Calculated properties

| Crystal | Space group | Case | Method | Remark | Lowest eigenvalue of the elastic dipole tensor in charge state 0 (positive for lattice expansion) [eV] | Median of the three elastic dipole tensor eigenvalues for the defect with charge 0 (positive when the crystal tends to expand) [eV] | Maximum eigenvalue of the elastic dipole tensor P_ij for q = 0 (positive = expansive) [eV] |
|---|---|---|---|---|---|---|---|
| anatase TiO2 | I41/amd | interstitial He, in the lowest form on its migration path | hybrid DFT (HSE06) | not checked against measurements | 0.2 | 3.3 | 4.9 |